Computed values

With GGA-PBEsol, we obtain for the band of the symmetric C-H stretch of CH3 bonded to C (2 modes per cell) at the reacting site after the step O-H* + Hf(MeCp)2Me(OMe) → O-Hf(MeCp)2(OMe)* + CH4 on SiO₂(101) (α-cristobalite, 4.9 single silanols/nm²) (simulation cell of 1.6 nm²) (remark: not checked against measurements; the product may have lower forms; rough, from few k-points) an IR band intensity per simulation cell (sum over both field directions parallel to the surface) of 32 km/mol.
Calculations on the band of the umbrella of SiH3 bonded to Sn (one mode per cell) at the reacting site after the step SiH4(g) → SiH3* + H* (at the two atoms of one dimer (bare Si and bare Sn)) on pristine Si(001)(2×1) (simulation cell of 2.4 nm²) with GGA-PBEsol (remark: not checked against measurements; the product may have lower forms; rough, from few k-points) yield an IR band intensity per simulation cell (sum over both field directions parallel to the surface) of 250 km/mol.
Calculations on the band of the rock of CH3 bonded to Si (the 3rd highest in wavenumber of 3 such; 2 modes per cell) at the reacting site after the step N-H* + SiMe3Cl → N-SiMe2Cl* + CH4 on β-Si₃N₄(0001) with 6.0 NH₂/nm² and 6.0 NH/nm² (simulation cell of 1.5 nm²) with HSE06-D3(BJ) (remark: not checked against measurements; the product may have lower forms) yield a per-cell infrared absorption intensity for light polarized normal to the surface of 9.6 km/mol.
Calculations on the band of the rock of CH3 bonded to N (the 2nd highest in wavenumber of 3 such; 3 modes per cell) at the reacting site after the step Si-H* + Hf(NMe2)4 → Si-Hf(NMe2)3* + HNMe2 on H-passivated Si₀.₅Ge₀.₅(100)-2×1 surface with one H atom per dimer atom (simulation cell of 1.2 nm²) with r2SCAN+rVV10 (remark: not checked against measurements; this method's intensities are noisy on Si and Ge, and weak ones by twofold or more; one random arrangement of the alloy; the product may have lower forms) yield a per-cell infrared absorption intensity for light polarized normal to the surface of 6.3 km/mol.
With r2SCAN+rVV10, we obtain for the band of the Hf-Cl stretch of Cl bonded to Hf (mixed with the skeletal bend at Hf bonded to three Cl and three O; skeletal bend at Hf bonded to Cl and six O; one mode per cell) at the reacting site after the step O-H* + HfCl4 → O-HfCl3* + HCl on hydroxylated m-HfO₂(1̄11) with 2.3 terminal and 2.3 bridging OH groups per nm² (simulation cell of 1.3 nm²) (remark: not checked against measurements; the product may have lower forms; less sure, as it couples to atoms that were held) a per-cell infrared absorption intensity for light polarized normal to the surface of 21 km/mol.
Calculations on the band of the Ge-H stretch of GeH bonded to three Ge (2 modes per cell) at the reacting site after the step GeH4(g) → GeH3* + H* (at two bonded surface atoms (bare Ge and bare Ge)) on Ge(110) covered with hydrogen except at the reacting site (simulation cell of 1.4 nm²) with r2SCAN+rVV10 (remark: not checked against measurements; this method's intensities are noisy on Si and Ge, and weak ones by twofold or more; the product may have lower forms) yield a per-cell infrared absorption intensity for light polarized normal to the surface of 22 km/mol.
Calculations on the band of the scissor of NH2 bonded to Al (mixed with the scissor of NH2 bonded to Al and Mo; 5 modes per cell) at the reacting site after the step N-H* + MoO2Cl2 → N-MoO2Cl* + HCl on AlN(10-10), with one NH2 on each top Al and one H on each top N (0.9 nm² cell) with GGA-PBEsol (remark: not checked against measurements; the product may have lower forms) yield a per-cell infrared absorption intensity for light polarized normal to the surface of 48 km/mol.
With GGA-PBEsol, we obtain for the band of the symmetric Si-C stretch of CH3 bonded to Si (mixed with the skeletal bend at Al bonded to six O; one mode per cell) at the reacting site after the step O-H* + SiMe3Cl → O-SiMe3* + HCl on hydroxylated α-Al₂O₃(0001) surface with 15.3 bridging OH groups per nm² (simulation cell of 1.4 nm²) (remark: not checked against measurements; the product may have lower forms; less sure, as it couples to atoms that were held) a per-cell infrared absorption intensity for light polarized normal to the surface of 30 km/mol.